Computed values

1. shorted capacitor of wurtzite Al0.67Sc0.33N (0001) on Al(111) and under Ru(0001), 8 cation planes thick, ordered alloy with zigzag chains of the rarer cation, fcc Al and hcp Ru strained to fit the film, abrupt single-domain model, polarized toward the top interface: r²SCAN+rVV10 (remark: not checked against measurements; an electrode reconstructed) zero-field out-of-plane polarisation of the structure at the film centre, referenced to the layered hexagonal structure 111.1 μC cm⁻², D (mid-film) 113.3 μC cm⁻², out-of-plane strain at the film center relative to bulk with the same in-plane lattice parameters 0.5 %
2. 4H-SiC (P63mc), Al on Si's site next to B on C's site, 4H polytype, charge -1, spin 1/2, on the hexagonal site of Si and the quasi-cubic site of C, about Cs symmetry, nucleus: C with 4 Si at 1.87 to 1.91 Å, 2.98 Å from the atom with the most spin, mean of 2 alike: HSE06 ¹³C hyperfine A-tensor eigenvalue closest to zero 11.3 MHz, principal ¹³C hyperfine coupling constant of intermediate magnitude 11.5 MHz, ¹³C hyperfine principal value Azz (largest in magnitude) 27.9 MHz, core-polarization contribution to the ¹³C isotropic hyperfine coupling constant -5.86 MHz
3. beta-Si3N4, Ir on the Si site, charge -2, spin 1/2, about C1 symmetry, nucleus: Si with 4 N at 1.64 to 1.76 Å, 3.14 Å from the atom with the most spin: DD-PBE0 on HSE06 geometries (remark: the ground state is unsure; the isotropic part lacks core polarization) isotropic HFCC of ²⁹Si 8.91 MHz, ²⁹Si anisotropic hyperfine parameter b (with A∥ = a + 2b) -0.97 MHz
4. the first intermediate in the aqueous cleavage of the Si-N bond of Si(NH2)F2-N(SiH3)2 (a cluster model of silicon nitride) by HF2⁻ with NH4⁺, 3 further explicit waters, etchant at 1 mol/L, its parts already together, associative path; at this point: adduct: B3LYP-D4/C-PCM internuclear distance of the scissile Si–N bond to the leaving group 1.750 angstrom
5. TaN (Fm-3m, No. 225), freestanding 2.92-nm-thick (111)-oriented thin film, 23 atomic planes thick, tantalum outermost on each side: RPBE on rescaled r²SCAN geometries Fermi-level DOS per atom 0.403 states/(eV atom)
6. dissociation of adsorbed HCN into adsorbed CH and N on N-precovered Ir(111) (3.9 N atoms per nm²), slab cell with a surface area of 1.03 nm²: harmonic transition-state theory on rev-vdW-DF2 (remark: this method missed its lab check on clean surfaces' barriers; the barrier may be too high, as the path starts above the reactants' lowest state; the layer rearranges into a higher form than its reference, and a lower one may exist) log10 of the forward rate constant in s⁻¹ at 200 °C -1.7, log10 of the forward rate constant in s⁻¹ at 300 °C 0.6, log10 of the forward rate constant in s⁻¹ at 400 °C 2.3, log10 of the reverse reaction rate per site in s⁻¹ at unit coverages and 300 °C -0.7
7. O-site F dopant in a-InGaZnO4 (3 K/ps quench), where the removed O had bonds to Ga (1.85 Å), Zn (1.96 Å) and In (2.16 and 2.38 Å): r²SCAN (remark: a learned potential made the glass; not checked against measurements; one site in one model) Fermi level, counted upwards from the conduction band minimum, at which the ion takes two electrons and parts into a neutral O vacancy and a distant ion (charge +1) 0.48 eV
8. a Si dangling bond (backed by two Si and one O) near the interface of HfSiO4 on Si(001), 0.7 Å into the Si from interface 1, the upper (001) face of Si against HfSiO4, total charge 0, reaction: Si-H + HF → Si-F + H2: r²SCAN + transition-state theory with a kT/h prefactor (remark: one path at one site in one model; not checked against measurements) log₁₀ of the forward reaction rate (s⁻¹) including zero-point energy at 125 °C 8.3, log₁₀ of the forward reaction rate (s⁻¹) including zero-point energy at 400 °C 10.4, log10 k_−1 (k_−1 in s⁻¹, reverse step, ZPE-corrected) at 125 °C -5.8, log10 k_−1 (k_−1 in s⁻¹, reverse step, ZPE-corrected) at 400 °C 2.1